Simulation summary

orthorhombic Zr₆O₂N (Pnnm) by r2SCAN meta-GGA => L* 75, a* 0.00, yellowness (b*) 2, metric chroma C*ab 2
orthorhombic Mg₂CoB₆ (Pbam) by r2SCAN meta-GGA => L* 71, a* -1, yellowness (b*) 2, metric chroma C*ab 2
cubic IrBe₅ (F4̄3m) by r2SCAN meta-GGA => L* 58, a* -12, yellowness (b*) -12, metric chroma C*ab 17
CaPt2AuO6 (Cmmm) by r2SCAN meta-GGA => L* 58, a* 0.00, yellowness (b*) -5, metric chroma C*ab 5
orthorhombic SrPd₂In (Pmma) by r2SCAN meta-GGA => L* 80, a* 1, yellowness (b*) 4, metric chroma C*ab 4
triclinic WRh₃Pt (P1̄) by r2SCAN meta-GGA => L* 87, a* 0.00, yellowness (b*) 1, metric chroma C*ab 1
tetragonal YSc₂InO (P4/mmm) by r2SCAN meta-GGA => L* 78, a* 1, yellowness (b*) 0.00, metric chroma C*ab 1
cubic LaAgZnIn (F4̄3m) by r2SCAN meta-GGA => L* 82, a* 2, yellowness (b*) 11, metric chroma C*ab 11
monoclinic Ti₂Au₈Zn (C2/m) by r2SCAN meta-GGA => L* 77, a* 1, yellowness (b*) -3, metric chroma C*ab 3
orthorhombic BaGe₆ (Cmcm) by r2SCAN meta-GGA => L* 78, a* -1, yellowness (b*) -4, metric chroma C*ab 4
orthorhombic SrPd₃Ge₂ (Imma) by r2SCAN meta-GGA => L* 76, a* -6, yellowness (b*) 6, metric chroma C*ab 9
monoclinic CuAuZn₄ (C2/m) by r2SCAN meta-GGA => L* 90, a* 0.00, yellowness (b*) 4, metric chroma C*ab 4
Ru4Ga3Ge (Pmmm) by r2SCAN meta-GGA => L* 67, a* -5, yellowness (b*) -12, metric chroma C*ab 13
cubic Sc₄CuAl₁₂ (Im3̄m) by r2SCAN meta-GGA => L* 83, a* -2, yellowness (b*) 4, metric chroma C*ab 5
hexagonal Hf₂CuAl₃ (P6₃/mmc) by r2SCAN meta-GGA => L* 78, a* -1, yellowness (b*) 3, metric chroma C*ab 3
hexagonal Hf₃Ni₄Si₂ (P6̄2m) by r2SCAN meta-GGA => L* 80, a* -6, yellowness (b*) 6, metric chroma C*ab 9